a polar Pca2_1 Hf0.5Zr0.5O2(001) slab between the O faces of two IrO2(100) electrodes shorted together (8 cation planes thick, ordered alloy, rutile IrO2 strained to fit the film, abrupt single-domain model, polarization counted from cubic fluorite, with 1/2 O added for each outermost cation at its top interface, polarized toward the top interface, reached by spontaneous reversal from the opposite polarity, at the interface that the polarization points toward) was studied in r2SCAN+rVV10 (remark: not checked against measurements; the film reconstructed here), where its number of contacts per unit area between film Hf and electrode O atoms equals 3.8 per nm², its minimum distance between Hf in the film and O in the electrode equals 2.07 angstrom, its mean contact distance d(Hf_film–O_electrode) equals 2.34 angstrom, its number of contacts per unit area between film Zr and electrode O atoms equals 3.8 per nm², its minimum distance between Zr in the film and O in the electrode equals 2.18 angstrom and its mean contact distance d(Zr_film–O_electrode) equals 2.26 angstrom.